First-principles data

## Cl-covered Ge(001)-2×1, reaction P(SiH3)3(g) + Cl* → P(SiH3)2* + SiH3Cl(g) (exchange with a surface group; the two bonds swap partners) at a surface Ge atom, 2.56 nm² cell
r2SCAN+rVV10 results
d(P-Ge) of the new bond, product: 2.29 angstrom